Computed values

Task: estimate the transition-state theory on r²SCAN+rVV10 result for the reaction Si-O + H2O → Si-OH + H-O of one molecule with one Si-O bond in methyl-terminated OSG (SiCOH) with Me/Si ≈ 0.67 (Si$_{27}$C$_{18}$O$_{45}$H$_{54}$ cell) (for one 1.61 Å Si–O bond chosen for its low-energy transition state, attacked Si coordinated by 4 O, leaving O by 2 Si, Si–O–Si angle 133°) (remark: not checked against measurements; the glass is a bond-switching model; may be several orders of magnitude too high; no tunnelling or back reaction).
Answer: log10 of the rate constant in s⁻¹ (once the molecule is beside the bond, 25 °C) -6.0 and log10 of the rate per bond in s⁻¹ (in equilibrium with the gas at 1 bar, 25 °C) -10.2

Q: What does r²SCAN+rVV10 + harmonic transition-state theory on rescaled rev-vdW-DF2 geometries and vibrations give for outward migration of hydrogen at the Al/Ir-terminated (110) surface of IrAl (2.0 H/nm², most stable site at depth 2.15–4.3 Å → most stable subsurface site at depth ≤ 2.15 Å, no tunneling correction) (remark: not checked against measurements)?
A: The log10 of the rate constant in s⁻¹ (200 °C) is 10.0, the log10 of the rate constant in s⁻¹ (300 °C) is 10.5 and the log10 of the rate constant in s⁻¹ (400 °C) is 10.9.

Task: estimate the r²SCAN+rVV10 + harmonic transition-state theory on rescaled rev-vdW-DF2 geometries and vibrations result for H out-diffusion at the Si-terminated C54-TiSi$_{2}$(111) surface (axes a < b < c, 1.5 H atoms/nm², from its most stable site 2.15 to 4.3 Å deep to that up to 2.15 Å deep, no tunneling) (remark: not checked against measurements; the clean surface is partly reconstructed).
Answer: log10 of the rate constant in s⁻¹ (200 °C) 9.2, log10 of the rate constant in s⁻¹ (300 °C) 10.0 and log10 of the rate constant in s⁻¹ (400 °C) 10.5

Q: What does rev-vdW-DF2 + harmonic transition-state theory give for inward hopping of C at the Mo (110) facet (1.8 C/nm², most stable site at depth ≤ 2.15 Å → most stable site at 2.15–4.3 Å depth)?
A: The log10 of the rate constant in s⁻¹ (200 °C) is -9.1, the log10 of the rate constant in s⁻¹ (300 °C) is -5.2 and the log10 of the rate constant in s⁻¹ (400 °C) is -2.5.